First-principles data

| Compound | Space group | Theory | Conduction-band effective mass [m_0] |
|---|---|---|---|
| O8 Si1 Sn3 | #10 | optB88-vdW | 0.20 |